According to r2SCAN, the carbon-hydrogen pair (C_i–H_i) in diamond cubic elemental silicon (Fd-3m) (charge 0, C1 symmetry, local vibrational mode: the 5th highest of 7) has a fraction of the mode's kinetic energy localized on the defect's C atom of 0.69, a kinetic energy fraction of the mode localized on a Si neighbor at 1.83 Å from the defect C of 0.13, a kinetic energy fraction of the mode localized on a Si neighbor at 1.91 Å from the defect C of 0.08, a kinetic energy fraction of the mode localized on a Si neighbor at 1.89 Å from the defect C of 0.05, a fraction of the mode's kinetic energy localized on the defect's H atom of 0.04 and an angular deviation from ⟨111⟩ of the motion of the carbon atom in the defect of 12 °.